Simulation summary

formula & symmetry & theory & energy of formation [eV/atom] \\
\hline
thortveitite-type cadmium diarsenate & C2/m, No. 12 & r²SCANh & -1.43 \\
Pt$_{6}$Cd$_{2}$B & Fm$\bar{3}$m, No. 225 & DFT-r2SCAN & -0.39 \\